With r²SCAN, we obtain for Cd5ZnS3Se3 in R3 a volume of 26 Å³ per atom.
With r²SCAN, we obtain for AlPOTeSe2 in P1, triclinic a hole mass (harmonic mean over directions) of 1.064 m_e, a highest zone-centre vibration of the computed cell of 957.7 cm⁻¹ and an energy of mixing from AlPOSe3 and AlPOTe3 in the P1 structure of 6.347 meV/atom.
Calculations on Bi2O2Se in I4/mmm (at 7.5 GPa) with HSE yield a calculated smallest direct gap of 2.334 eV.
With GGA-PBEsol, we obtain for SnGaAu2Sr in I-4m2, tetragonal a formation energy of -0.6 eV per atom.
Calculations on Pt3CuAl2 in P3m1 with PET-MAD-S 1.6 (machine-learned potential) yield a lowest optical phonon at the zone centre (negative if imaginary) of 45.14 cm⁻¹.
With HSE, we obtain for CdSr2O3 in Immm, orthorhombic a calculated smallest direct gap of 3.549 eV.
Calculations on ZrMgSb in P4/nmm, tetragonal with PET-OMAD-S (machine-learned potential) yield a bulk modulus of 69 GPa.
With HSE, we obtain for CdLiNaO2 in P3m1, trigonal (-1.5% biaxial strain in the (11-20) plane) a calculated band gap of 2.5 eV.